Computed values

We ran DFT-r2SCAN on ZrNi2Si2 (I4/mmm) and found that its B0 is 184 GPa.
We ran r2SCAN+rVV10 on the (110) surface plane of Ag2Br2Cl2Zn (Pmn2_1) and found that its E_vac − E_VBM is 7.04 eV.
When cubic cadmium(II) selenide (F-43m) is calculated with DFT-r2SCAN, the total magnetic moment per atom is 0.00 Bohr magnetons per atom.
When the (001) surface of Y6Ir5 (C2/m) is calculated with r2SCAN+rVV10, the workfunction is 3.58 eV.
We ran DFT-r2SCAN on cubic double perovskite Ba2O6ScTa and found that its LTC in the direction of easiest heat flow at room temperature from the phonon Boltzmann equation at the r2SCAN level is 7.55 W/mK.
When Al5FeNi (Cmcm) is calculated with DFT-r2SCAN, the B0 is 135 GPa.
We ran DFT-r2SCAN on milotaite (PdSbSe) and found that its shear modulus is 36 GPa and its Young's modulus E is 95 GPa.
We ran r2SCAN's bands fitted to HSE06's (with spin-orbit coupling) on CuTe2Y (P2/m) and found that its energy gap Eg of the band structure used, at the HSE06+SOC level is 0.42 eV.